DFT results

monoclinic Pt$_8$Co$_2$Mn [#12] | MACE-MPA-0 (machine-learned potential) (remark: without LO-TO splitting) | highest optical phonon frequency at Γ 202 1/cm
orthorhombic Au$_4$RbFr$_3$ [#47] | DFT (PBEsol) (remark: without LO-TO splitting) | highest optical phonon frequency at Γ 77 1/cm
rhombohedral FeTi$_2$LaO$_6$ [#146] | PET-OMat-S (machine-learned potential) (remark: without LO-TO splitting) | highest optical phonon frequency at Γ 609 1/cm
hexagonal Ga$_4$CoRuSc$_3$ [#174] | SevenNet-l3i5 (machine-learned potential) (remark: without LO-TO splitting) | highest optical phonon frequency at Γ 248 1/cm
monoclinic GaCoMn$_4$ [#12] | PET-OMat-S (machine-learned potential) (remark: without LO-TO splitting) | highest optical phonon frequency at Γ 289 1/cm
Zn5HgTe6 [P1] | PET-OMAD-S (machine-learned potential) (remark: without LO-TO splitting) | highest optical phonon frequency at Γ 199 1/cm
orthorhombic Ba$_3$SiCl$_2$ [#71] | PET-MAD-S 1.6 (machine-learned potential) (remark: without LO-TO splitting) | highest optical phonon frequency at Γ 209 1/cm
monoclinic Cr$_3$Mo$_2$C$_2$ [#12] | hybrid DFT (HSE06) (remark: without LO-TO splitting) | highest optical phonon frequency at Γ 617 1/cm
monoclinic AlSc$_4$SeS$_2$ [#10] | DFT (PBEsol) (remark: without LO-TO splitting) | highest optical phonon frequency at Γ 359 1/cm
rhombohedral TiCaCl$_6$ [#148] | SevenNet-l3i5 (machine-learned potential) (remark: without LO-TO splitting) | highest optical phonon frequency at Γ 319 1/cm
Sr4CaS5 [I4/mmm] | DFT (PBEsol) (remark: without LO-TO splitting) | highest optical phonon frequency at Γ 288 1/cm
tetragonal Al$_{10}$Ni$_2$NbTaTi$_2$ [#139] | DFT (PBEsol) (remark: without LO-TO splitting) | highest optical phonon frequency at Γ 400 1/cm
La4BiAs2Te [P2/m] | PET-MAD-S 1.6 (machine-learned potential) (remark: without LO-TO splitting) | highest optical phonon frequency at Γ 147 1/cm
cubic In$_3$Ca [#221] | DFT (PBEsol) (remark: without LO-TO splitting) | highest optical phonon frequency at Γ 185 1/cm
hexagonal SnZrScN [#187] | MACE-MPA-0 (machine-learned potential) (remark: without LO-TO splitting) | highest optical phonon frequency at Γ 435 1/cm
Rb2Sn2SbBi [P3m1] | SevenNet-l3i5 (machine-learned potential) (remark: without LO-TO splitting) | highest optical phonon frequency at Γ 124 1/cm
monoclinic Hf$_4$CN$_3$ [#15] | PET-OMAD-S (machine-learned potential) (remark: without LO-TO splitting) | highest optical phonon frequency at Γ 646 1/cm
orthorhombic CdPb$_2$S$_3$ [#71] | DFT-LDA (remark: without LO-TO splitting) | highest optical phonon frequency at Γ 236 1/cm
orthorhombic Sn$_2$ZrLa$_2$ [#71] | DFT (PBEsol) (remark: without LO-TO splitting) | highest optical phonon frequency at Γ 196 1/cm
C10H12N2O8S2 [P-1], at 1 GPa | r2SCAN+D3(BJ) (remark: without LO-TO splitting) | highest optical phonon frequency at Γ 3276 1/cm
tetragonal NiMo$_2$W [#123] | DFT (PBEsol) (remark: without LO-TO splitting) | highest optical phonon frequency at Γ 270 1/cm
La2RhPt3Si4 [P-4m2] | PET-OMAD-S (machine-learned potential) (remark: without LO-TO splitting) | highest optical phonon frequency at Γ 339 1/cm
tetragonal Co$_2$RuTa [#123] | PET-OMAD-S (machine-learned potential) (remark: without LO-TO splitting) | highest optical phonon frequency at Γ 249 1/cm
tetragonal In$_2$CuCo$_2$ [#139] | PET-OMat-S (machine-learned potential) (remark: without LO-TO splitting) | highest optical phonon frequency at Γ 208 1/cm
monoclinic Zn$_6$CuRuSr$_2$ [#12] | PET-MAD-S 1.6 (machine-learned potential) (remark: without LO-TO splitting) | highest optical phonon frequency at Γ 284 1/cm
Cu2ZnCl4 [I-42m] | GFN1-xTB (tight binding) (remark: without LO-TO splitting) | highest optical phonon frequency at Γ 260 1/cm
tetragonal Sc$_2$Y$_6$CN [#123] | SevenNet-0 (machine-learned potential) (remark: without LO-TO splitting) | highest optical phonon frequency at Γ 439 1/cm
trigonal Zn$_2$MgO$_3$ [#156], +1.2% [11$\bar{2}$0] uniaxial strain | DFT (r2SCAN) (remark: without LO-TO splitting) | highest optical phonon frequency at Γ 628 1/cm
cubic Fe$_4$TiMg [#216] | SevenNet-0 (machine-learned potential) (remark: without LO-TO splitting) | highest optical phonon frequency at Γ 371 1/cm
trigonal SnZnCl$_6$ [#149] | DFT (PBEsol) (remark: without LO-TO splitting) | highest optical phonon frequency at Γ 297 1/cm
trigonal In$_4$Cu$_3$Ni$_5$ [#156] | PET-OMat-S (machine-learned potential) (remark: without LO-TO splitting) | highest optical phonon frequency at Γ 208 1/cm
trigonal Al$_2$NbZr$_3$C$_2$ [#156] | MACE-MPA-0 (machine-learned potential) (remark: without LO-TO splitting) | highest optical phonon frequency at Γ 495 1/cm